{"formula": "Q³ α-cristobalite SiO2(101) surface (4.9 SiOH nm⁻²)", "case": "band of the C-H stretch of CH bonded to two C and O (one mode per cell) at the reacting site after the step O-SiMe3* + AlMe2(OiPr) → O-AlMe(OiPr)* + SiMe4 (earlier: SiMe3(NMe2) binds at O-H and loses NMe2 as HNMe2), A_cell = 1.6 nm²", "xc": "DFT (PBEsol)", "remark": "not checked against measurements; the product may have lower forms; rough, from few k-points", "IIR per cell (in-plane, x + y) [km/mol]": 13}